Computed values

Formula	Space group	Case	Method	Remark	Density of states within about 0.2 eV of the Fermi level [states/eV per atom]
Ge8SiC	Imm2	[100]–[010] shear strain: +3.38%	LDA	doubtful	0.105